Calculations on LiSrN (P4_2/mmc) with HSE06 yield a calculated smallest direct band-gap energy Eg,dir of 1.74 eV and a calculated SOC-corrected band gap of 1.14 eV. With HSE06, we obtain for Cd2Sn2As3P (C2) a calculated smallest direct band-gap energy Eg,dir of 0.51 eV and a calculated SOC-corrected band gap of 0.44 eV. Calculations on NaAsTe2 (C2/c) with HSE06 yield a calculated smallest direct band-gap energy Eg,dir of 1.19 eV. Calculations on CaCo2O4 (I4_1/a) with r²SCAN+U yield a calculated smallest direct band-gap energy Eg,dir of 1.77 eV. Calculations on Ca3SiBr2 (Immm) with HSE06 yield a calculated smallest direct band-gap energy Eg,dir of 0.86 eV. Calculations on FeZrF6 (P-1) with r²SCAN+U yield a calculated smallest direct band-gap energy Eg,dir of 3.24 eV. With HSE06, we obtain for Ba3SrN2F2 (Cm) a calculated smallest direct band-gap energy Eg,dir of 2.17 eV. With HSE06, we obtain for CaZn2O3 (Immm) a calculated smallest direct band-gap energy Eg,dir of 3.70 eV. With HSE06, we obtain for Ba3Si4P6 (P2_1/m) a calculated smallest direct band-gap energy Eg,dir of 1.08 eV. Calculations on Li4InF7 (F-43m) with HSE06 yield a calculated smallest direct band-gap energy Eg,dir of 8.11 eV and a calculated SOC-corrected band gap of 8.10 eV. With HSE06, we obtain for ferroelectric RbH2PO4 (Fdd2) a calculated smallest direct band-gap energy Eg,dir of 7.16 eV. Calculations on Mn2FeCr3O8 (R-3m) with r²SCAN+U yield a calculated smallest direct band-gap energy Eg,dir of 2.14 eV. Calculations on Ba6Y2Al4O15 (P2/c) with HSE06 yield a calculated smallest direct band-gap energy Eg,dir of 5.55 eV. Calculations on PbP2S6 (R3) with HSE06 yield a calculated smallest direct band-gap energy Eg,dir of 1.04 eV. Calculations on SrZr(PO4)2 (P-1) with HSE06 yield a calculated smallest direct band-gap energy Eg,dir of 6.16 eV. Calculations on AlPSe2S2 (P222) with HSE06 yield a calculated smallest direct band-gap energy Eg,dir of 3.13 eV, a density of 2.28 g/cc and an E_hull (compound itself excluded from the hull) of 11 meV atom⁻¹.